{"formula": "bcc Mo(110) under a thin melt-quenched SiC layer", "case": "layer of 45 atoms per nm², mean of 2 samples, 112 Å² surface cell", "xc": "r2SCAN + Boltzmann transport", "remark": "this method missed its lab check; a learned potential made the layer", "complement of the specularity parameter, 1 - p (0 for specular scattering)": 0.739, "one surface's contribution to (ρ − ρ_0)d in a thick film, averaged over all current directions [μΩ cm nm]": 7.79, "surface-scattering contribution to the resistivity–thickness product per surface, thick-film limit, current along [001] [μΩ cm nm]": 9.35, "surface-scattering contribution to the resistivity–thickness product per surface, thick-film limit, current along [11̄0] [μΩ cm nm]": 6.23}
{"formula": "fcc Rh(110) with a single H adatom per supercell", "case": "slab supercell with a 123 Å² surface area per side", "xc": "r2SCAN + Boltzmann transport", "remark": "this method missed its lab check", "complement of the specularity parameter, 1 - p (0 for specular scattering)": 0.526, "one surface's contribution to (ρ − ρ_0)d in a thick film, averaged over all current directions [μΩ cm nm]": 3.14, "surface-scattering contribution to the resistivity–thickness product per surface, thick-film limit, current along [11̄0] [μΩ cm nm]": 2.44, "surface-scattering contribution to the resistivity–thickness product per surface, thick-film limit, current along [001] [μΩ cm nm]": 3.84, "σ_d (diffuse scattering, per defect) [Å²]": 2.2, "defect-induced increase in the resistivity-thickness product, scaled to a defect density of 1 nm⁻² [μΩ cm nm]": 0.13}
{"formula": "D022 Al3Ti(112) with 16.4 O atoms per nm², deposited at random and annealed", "case": "configurational average (2 samples), supercell area A = 110 Å²", "xc": "r2SCAN + Boltzmann transport", "remark": "this method missed its lab check on pure metals", "complement of the specularity parameter, 1 - p (0 for specular scattering)": 0.839, "one surface's contribution to (ρ − ρ_0)d in a thick film, averaged over all current directions [μΩ cm nm]": 21.18, "surface-scattering contribution to the resistivity–thickness product per surface, thick-film limit, current along [111̄] [μΩ cm nm]": 24.82, "surface-scattering contribution to the resistivity–thickness product per surface, thick-film limit, current along [11̄0] [μΩ cm nm]": 17.54}
{"formula": "clean, atomically flat fcc Al(111)", "case": "slab supercell with a 111 Å² surface area per side", "xc": "LAK + Boltzmann transport", "remark": "the same calculation in r2SCAN missed its lab check", "complement of the specularity parameter, 1 - p (0 for specular scattering)": 0.478, "Δρ·d per surface, thick-film limit [μΩ cm nm]": 4.62, "surface diffuseness 1 − p of the unrelaxed structure (0 = fully specular)": 0.478, "thickness-normalised excess resistivity Δρ·d for one surface of a thick film, 100% diffuse scattering [μΩ cm nm]": 9.67}
{"formula": "Ru(101̄0) surface of hcp Ru with one chemisorbed Cl atom per cell", "case": "cut leaving the top layer 0.78 Å over the layer below, lateral cell area 92 Å²", "xc": "r2SCAN + Boltzmann transport", "remark": "this method missed its lab check", "complement of the specularity parameter, 1 - p (0 for specular scattering)": 0.630, "one surface's contribution to (ρ − ρ_0)d in a thick film, averaged over all current directions [μΩ cm nm]": 4.26, "surface-scattering contribution to the resistivity–thickness product per surface, thick-film limit, current along [12̄10] [μΩ cm nm]": 5.28, "surface-scattering contribution to the resistivity–thickness product per surface, thick-film limit, current along [0001] [μΩ cm nm]": 3.23, "σ_d (diffuse scattering, per defect) [Å²]": 16.2, "defect-induced increase in the resistivity-thickness product, scaled to a defect density of 1 nm⁻² [μΩ cm nm]": 1.10}
{"formula": "Si-terminated fluorite CoSi2(111) roughened by a compact island of about half a monolayer of its own atoms", "case": "cleaved so that the top layer lies 0.77 Å above the next layer, (Co), surface cell of 147 Å²", "xc": "r2SCAN + Boltzmann transport", "remark": "this method missed its lab check on pure metals", "complement of the specularity parameter, 1 - p (0 for specular scattering)": 0.752, "Δρ·d per surface, thick-film limit [μΩ cm nm]": 14.20}
{"formula": "fcc Ir(100) roughened by a compact island of about half a monolayer of its own atoms", "case": "118 Å² surface cell", "xc": "r2SCAN + Boltzmann transport", "remark": "this method missed its lab check", "complement of the specularity parameter, 1 - p (0 for specular scattering)": 0.789, "Δρ·d per surface, thick-film limit [μΩ cm nm]": 5.85}
{"formula": "hcp Ru(112̄0) surface covered by a thin Al₂O₃ layer quenched from the melt", "case": "50 atoms/nm² layer, averaged over 2 samples, 80 Å² surface cell", "xc": "LAK + Boltzmann transport", "remark": "the same calculation in r2SCAN missed its lab check; a learned potential made the layer", "complement of the specularity parameter, 1 - p (0 for specular scattering)": 0.805, "one surface's contribution to (ρ − ρ_0)d in a thick film, averaged over all current directions [μΩ cm nm]": 6.18, "surface-scattering contribution to the resistivity–thickness product per surface, thick-film limit, current along [0001] [μΩ cm nm]": 3.44, "surface-scattering contribution to the resistivity–thickness product per surface, thick-film limit, current along [11̄00] [μΩ cm nm]": 8.91}
{"formula": "Al-terminated CsCl-type NiAl(100) with 7.6 C atoms per nm², deposited at random and annealed", "case": "mean of 2 samples, 131 Å² surface cell", "xc": "LAK + Boltzmann transport", "remark": "the same calculation in r2SCAN missed its lab check on pure metals", "complement of the specularity parameter, 1 - p (0 for specular scattering)": 0.844, "Δρ·d per surface, thick-film limit [μΩ cm nm]": 9.52}
{"formula": "bcc W(110) with 7.9 O atoms per nm², deposited at random and annealed", "case": "mean of 2 samples, 114 Å² surface cell", "xc": "PBEsol+SOC + Boltzmann transport", "remark": "the same calculation in r2SCAN missed its lab check", "complement of the specularity parameter, 1 - p (0 for specular scattering)": 0.624, "one surface's contribution to (ρ − ρ_0)d in a thick film, averaged over all current directions [μΩ cm nm]": 9.84, "surface-scattering contribution to the resistivity–thickness product per surface, thick-film limit, current along [001] [μΩ cm nm]": 11.83, "surface-scattering contribution to the resistivity–thickness product per surface, thick-film limit, current along [11̄0] [μΩ cm nm]": 7.84}
{"formula": "fcc Cu(110) under a thin melt-quenched SiO2 layer", "case": "layer of 39 atoms per nm², mean of 2 samples, 108 Å² surface cell", "xc": "LAK + Boltzmann transport", "remark": "the same calculation in r2SCAN missed its lab check; a learned potential made the layer", "complement of the specularity parameter, 1 - p (0 for specular scattering)": 0.358, "one surface's contribution to (ρ − ρ_0)d in a thick film, averaged over all current directions [μΩ cm nm]": 4.72, "surface-scattering contribution to the resistivity–thickness product per surface, thick-film limit, current along [11̄0] [μΩ cm nm]": 4.48, "surface-scattering contribution to the resistivity–thickness product per surface, thick-film limit, current along [001] [μΩ cm nm]": 4.96}
{"formula": "fcc Cu(100) with 7.8 F atoms per nm², deposited at random and annealed", "case": "mean of 2 samples, 102 Å² surface cell", "xc": "LAK + Boltzmann transport", "remark": "the same calculation in r2SCAN missed its lab check", "complement of the specularity parameter, 1 - p (0 for specular scattering)": 0.382, "Δρ·d per surface, thick-film limit [μΩ cm nm]": 4.36}
{"formula": "P-3m1 Pt2Al3(01-12) roughened by 0.5 monolayer of its own atoms on random lattice sites", "case": "configurational average (2 samples), supercell area A = 151 Å²", "xc": "PBEsol + Boltzmann transport", "remark": "the same calculation in r2SCAN missed its lab check on pure metals", "complement of the specularity parameter, 1 - p (0 for specular scattering)": 0.832, "one surface's contribution to (ρ − ρ_0)d in a thick film, averaged over all current directions [μΩ cm nm]": 23.78, "surface-scattering contribution to the resistivity–thickness product per surface, thick-film limit, current along [21̄1̄0] [μΩ cm nm]": 17.97, "surface-scattering contribution to the resistivity–thickness product per surface, thick-film limit, current along [011̄1̄] [μΩ cm nm]": 29.64}
{"formula": "CsCl-type OsAl(110) with one F adatom per surface cell", "case": "slab supercell with a 102 Å² surface area per side", "xc": "r2SCAN + Boltzmann transport", "remark": "this method missed its lab check on pure metals; the bare face reconstructs in this cell", "complement of the specularity parameter, 1 - p (0 for specular scattering)": 0.755, "one surface's contribution to (ρ − ρ_0)d in a thick film, averaged over all current directions [μΩ cm nm]": 8.27, "surface-scattering contribution to the resistivity–thickness product per surface, thick-film limit, current along [001] [μΩ cm nm]": 4.39, "surface-scattering contribution to the resistivity–thickness product per surface, thick-film limit, current along [11̄0] [μΩ cm nm]": 12.14, "σ_d (diffuse scattering, per defect) [Å²]": 18.0, "defect-induced increase in the resistivity-thickness product, scaled to a defect density of 1 nm⁻² [μΩ cm nm]": 1.97}
{"formula": "MnP-type NiSi(010) with 7.9 F atoms/nm², randomly deposited and annealed", "case": "configurational average (2 samples), supercell area A = 114 Å²", "xc": "PBEsol + Boltzmann transport", "remark": "the same calculation in r2SCAN missed its lab check on pure metals", "complement of the specularity parameter, 1 - p (0 for specular scattering)": 0.778, "one surface's contribution to (ρ − ρ_0)d in a thick film, averaged over all current directions [μΩ cm nm]": 16.91, "surface-scattering contribution to the resistivity–thickness product per surface, thick-film limit, current along [100] [μΩ cm nm]": 13.29, "surface-scattering contribution to the resistivity–thickness product per surface, thick-film limit, current along [001] [μΩ cm nm]": 20.52}
{"formula": "D513 Ni2Al3(11-20) with a flat, clean surface", "case": "slab supercell with a 135 Å² surface area per side", "xc": "r2SCAN + Boltzmann transport", "remark": "this method missed its lab check on pure metals", "complement of the specularity parameter, 1 - p (0 for specular scattering)": 0.084, "one surface's contribution to (ρ − ρ_0)d in a thick film, averaged over all current directions [μΩ cm nm]": 2.55, "surface-scattering contribution to the resistivity–thickness product per surface, thick-film limit, current along [0001] [μΩ cm nm]": 2.50, "surface-scattering contribution to the resistivity–thickness product per surface, thick-film limit, current along [11̄00] [μΩ cm nm]": 2.59, "surface diffuseness 1 − p of the unrelaxed structure (0 = fully specular)": 0.090, "thickness-normalised excess resistivity Δρ·d for one surface of a thick film, 100% diffuse scattering [μΩ cm nm]": 30.41}
{"formula": "Pnma Rh2Si(010) under a thin melt-quenched TiN layer", "case": "45 atoms/nm² layer, averaged over 2 samples, 80 Å² surface cell", "xc": "PBEsol + Boltzmann transport", "remark": "the same calculation in r2SCAN missed its lab check on pure metals; a learned potential made the layer; so thin a layer can crystallize, which makes the result depend on the cell; a wider cell would probably scatter more", "complement of the specularity parameter, 1 - p (0 for specular scattering)": 0.658, "one surface's contribution to (ρ − ρ_0)d in a thick film, averaged over all current directions [μΩ cm nm]": 14.95, "surface-scattering contribution to the resistivity–thickness product per surface, thick-film limit, current along [100] [μΩ cm nm]": 19.94, "surface-scattering contribution to the resistivity–thickness product per surface, thick-film limit, current along [001] [μΩ cm nm]": 9.97}
{"formula": "Al-terminated CsCl-type RuAl(100) with 7.7 O atoms per nm², deposited at random and annealed", "case": "configurational average (2 samples), supercell area A = 142 Å²", "xc": "LAK + Boltzmann transport", "remark": "the same calculation in r2SCAN missed its lab check on pure metals; a wider cell would probably scatter more", "complement of the specularity parameter, 1 - p (0 for specular scattering)": 0.531, "Δρ·d per surface, thick-film limit [μΩ cm nm]": 4.36}
{"formula": "Al-terminated D022 Al3Hf(001) with a flat, clean surface", "case": "single primitive cell in the surface plane, no lateral supercell", "xc": "PBEsol+SOC + Boltzmann transport", "remark": "the same calculation in r2SCAN missed its lab check on pure metals", "complement of the specularity parameter, 1 - p (0 for specular scattering)": 0.216, "Δρ·d per surface, thick-film limit [μΩ cm nm]": 5.77, "surface diffuseness 1 − p of the unrelaxed structure (0 = fully specular)": 0.205, "thickness-normalised excess resistivity Δρ·d for one surface of a thick film, 100% diffuse scattering [μΩ cm nm]": 26.74}
{"formula": "Si-terminated fluorite NiSi2(111) roughened by 0.75 monolayer of its own atoms on random lattice sites", "case": "mean of 2 samples, cut with its top layer 0.78 Å above the next (Ni) layer, 151 Å² surface cell", "xc": "LAK + Boltzmann transport", "remark": "the same calculation in r2SCAN missed its lab check on pure metals", "complement of the specularity parameter, 1 - p (0 for specular scattering)": 0.740, "Δρ·d per surface, thick-film limit [μΩ cm nm]": 23.20}
{"formula": "CsCl-type IrAl(110) with 4.0 O atoms per nm², deposited at random and annealed", "case": "mean of 2 samples, 101 Å² surface cell", "xc": "LAK + Boltzmann transport", "remark": "the same calculation in r2SCAN missed its lab check on pure metals; a wider cell would probably scatter more", "complement of the specularity parameter, 1 - p (0 for specular scattering)": 0.481, "one surface's contribution to (ρ − ρ_0)d in a thick film, averaged over all current directions [μΩ cm nm]": 23.50, "surface-scattering contribution to the resistivity–thickness product per surface, thick-film limit, current along [001] [μΩ cm nm]": 14.28, "surface-scattering contribution to the resistivity–thickness product per surface, thick-film limit, current along [11̄0] [μΩ cm nm]": 33.00}
{"formula": "Al/Nb-terminated A15 Nb3Al(100) with a flat, clean surface", "case": "single primitive cell in the surface plane, no lateral supercell", "xc": "r2SCAN + Boltzmann transport", "remark": "this method missed its lab check on pure metals", "complement of the specularity parameter, 1 - p (0 for specular scattering)": 0.391, "one surface's contribution to (ρ − ρ_0)d in a thick film, averaged over all current directions [μΩ cm nm]": 4.61, "surface-induced resistivity increment times thickness, Δρ_s·d, per surface (thick film, transport along the lower-resistivity of two orthogonal surface axes) [μΩ cm nm]": 4.50, "resistivity increase times film thickness per surface in the thick-film limit, for current along the more resistive of two perpendicular surface axes [μΩ cm nm]": 4.73, "surface diffuseness 1 − p of the unrelaxed structure (0 = fully specular)": 0.426, "thickness-normalised excess resistivity Δρ·d for one surface of a thick film, 100% diffuse scattering [μΩ cm nm]": 11.79}
{"formula": "Pt-terminated I4/mmm-Pt₂Si(101) surface, atomically flat and clean", "case": "terminated with the top layer 0.82 Å above the next ((Si)) layer, (1×1) surface cell", "xc": "LAK + Boltzmann transport", "remark": "the same calculation in r2SCAN missed its lab check on pure metals", "complement of the specularity parameter, 1 - p (0 for specular scattering)": 0.727, "one surface's contribution to (ρ − ρ_0)d in a thick film, averaged over all current directions [μΩ cm nm]": 18.84, "surface-scattering contribution to the resistivity–thickness product per surface, thick-film limit, current along [010] [μΩ cm nm]": 16.95, "surface-scattering contribution to the resistivity–thickness product per surface, thick-film limit, current along [101̄] [μΩ cm nm]": 20.77, "surface diffuseness 1 − p of the unrelaxed structure (0 = fully specular)": 0.684, "thickness-normalised excess resistivity Δρ·d for one surface of a thick film, 100% diffuse scattering [μΩ cm nm]": 25.92}
{"formula": "Si-terminated C54 TiSi2(011) with a flat, clean surface", "case": "cut with its top layer 1.04 Å above the next (Si) layer, primitive surface cell, with a the shortest axis and c the longest", "xc": "PBEsol + Boltzmann transport", "remark": "the same calculation in r2SCAN missed its lab check on pure metals", "complement of the specularity parameter, 1 - p (0 for specular scattering)": 0.339, "one surface's contribution to (ρ − ρ_0)d in a thick film, averaged over all current directions [μΩ cm nm]": 8.21, "surface-scattering contribution to the resistivity–thickness product per surface, thick-film limit, current along [100] [μΩ cm nm]": 4.25, "surface-scattering contribution to the resistivity–thickness product per surface, thick-film limit, current along [011̄] [μΩ cm nm]": 12.16, "surface diffuseness 1 − p of the unrelaxed structure (0 = fully specular)": 0.292, "thickness-normalised excess resistivity Δρ·d for one surface of a thick film, 100% diffuse scattering [μΩ cm nm]": 24.25}
{"formula": "MnP-type PtSi(010) with a flat, clean surface", "case": "primitive surface cell", "xc": "LAK + Boltzmann transport", "remark": "the same calculation in r2SCAN missed its lab check on pure metals", "complement of the specularity parameter, 1 - p (0 for specular scattering)": 0.311, "one surface's contribution to (ρ − ρ_0)d in a thick film, averaged over all current directions [μΩ cm nm]": 8.92, "surface-scattering contribution to the resistivity–thickness product per surface, thick-film limit, current along [100] [μΩ cm nm]": 11.22, "surface-scattering contribution to the resistivity–thickness product per surface, thick-film limit, current along [001] [μΩ cm nm]": 6.61, "surface diffuseness 1 − p of the unrelaxed structure (0 = fully specular)": 0.301, "thickness-normalised excess resistivity Δρ·d for one surface of a thick film, 100% diffuse scattering [μΩ cm nm]": 28.65}
{"formula": "fcc Ir(100) under a thin melt-quenched Si3N4 layer", "case": "layer of 47 atoms per nm², mean of 2 samples, 118 Å² surface cell", "xc": "PBEsol+SOC + Boltzmann transport", "remark": "the same calculation in r2SCAN missed its lab check; a learned potential made the layer", "complement of the specularity parameter, 1 - p (0 for specular scattering)": 0.878, "Δρ·d per surface, thick-film limit [μΩ cm nm]": 6.75}
{"formula": "W(110) (A2, bcc) with a thin melt-quenched SiOCH cap", "case": "51 atoms/nm² layer, averaged over 2 samples, 114 Å² surface cell", "xc": "PBEsol + Boltzmann transport", "remark": "the same calculation in r2SCAN missed its lab check; a learned potential made the layer", "complement of the specularity parameter, 1 - p (0 for specular scattering)": 0.670, "one surface's contribution to (ρ − ρ_0)d in a thick film, averaged over all current directions [μΩ cm nm]": 8.99, "surface-scattering contribution to the resistivity–thickness product per surface, thick-film limit, current along [001] [μΩ cm nm]": 10.91, "surface-scattering contribution to the resistivity–thickness product per surface, thick-film limit, current along [11̄0] [μΩ cm nm]": 7.07}
{"formula": "Si-terminated R3̄m-CaSi₂(101̄1) surface, atomically flat and clean", "case": "terminated with the top layer 1.02 Å above the next ((Si)) layer, (1×1) surface cell", "xc": "r2SCAN + Boltzmann transport", "remark": "this method missed its lab check on pure metals", "complement of the specularity parameter, 1 - p (0 for specular scattering)": 0.361, "one surface's contribution to (ρ − ρ_0)d in a thick film, averaged over all current directions [μΩ cm nm]": 35.05, "surface-scattering contribution to the resistivity–thickness product per surface, thick-film limit, current along [12̄10] [μΩ cm nm]": 39.42, "surface-scattering contribution to the resistivity–thickness product per surface, thick-film limit, current along [101̄2̄] [μΩ cm nm]": 30.34, "surface diffuseness 1 − p of the unrelaxed structure (0 = fully specular)": 0.263, "thickness-normalised excess resistivity Δρ·d for one surface of a thick film, 100% diffuse scattering [μΩ cm nm]": 97.14}
{"formula": "Al-terminated L12 Al3Sc(210) with a flat, clean surface", "case": "single primitive cell in the surface plane, no lateral supercell", "xc": "PBEsol + Boltzmann transport", "remark": "the same calculation in r2SCAN missed its lab check on pure metals", "complement of the specularity parameter, 1 - p (0 for specular scattering)": 0.655, "one surface's contribution to (ρ − ρ_0)d in a thick film, averaged over all current directions [μΩ cm nm]": 16.72, "surface-scattering contribution to the resistivity–thickness product per surface, thick-film limit, current along [001] [μΩ cm nm]": 12.12, "surface-scattering contribution to the resistivity–thickness product per surface, thick-film limit, current along [12̄0] [μΩ cm nm]": 21.35, "surface diffuseness 1 − p of the unrelaxed structure (0 = fully specular)": 0.653, "thickness-normalised excess resistivity Δρ·d for one surface of a thick film, 100% diffuse scattering [μΩ cm nm]": 25.53}
{"formula": "Cl/θ-CuAl₂(001) (Al termination, 1 adatom/cell)", "case": "slab supercell with a 144 Å² surface area per side", "xc": "LAK + Boltzmann transport", "remark": "the same calculation in r2SCAN missed its lab check on pure metals", "complement of the specularity parameter, 1 - p (0 for specular scattering)": 0.263, "Δρ·d per surface, thick-film limit [μΩ cm nm]": 5.32, "σ_d (diffuse scattering, per defect) [Å²]": 12.0, "defect-induced increase in the resistivity-thickness product, scaled to a defect density of 1 nm⁻² [μΩ cm nm]": 2.44}
{"formula": "CsCl-type RhAl(110) with one Al adatom per surface cell", "case": "slab supercell with a 100 Å² surface area per side", "xc": "r2SCAN + Boltzmann transport", "remark": "this method missed its lab check on pure metals; a wider cell would probably scatter more", "complement of the specularity parameter, 1 - p (0 for specular scattering)": 0.223, "one surface's contribution to (ρ − ρ_0)d in a thick film, averaged over all current directions [μΩ cm nm]": 6.32, "surface-scattering contribution to the resistivity–thickness product per surface, thick-film limit, current along [001] [μΩ cm nm]": 7.27, "surface-scattering contribution to the resistivity–thickness product per surface, thick-film limit, current along [11̄0] [μΩ cm nm]": 5.41, "σ_d (diffuse scattering, per defect) [Å²]": 12.2, "defect-induced increase in the resistivity-thickness product, scaled to a defect density of 1 nm⁻² [μΩ cm nm]": 3.44}
{"formula": "fcc Rh(111) under a thin melt-quenched SiC layer", "case": "layer of 44 atoms per nm², mean of 2 samples, 100 Å² surface cell", "xc": "PBEsol + Boltzmann transport", "remark": "the same calculation in r2SCAN missed its lab check; a learned potential made the layer", "complement of the specularity parameter, 1 - p (0 for specular scattering)": 0.865, "Δρ·d per surface, thick-film limit [μΩ cm nm]": 4.52}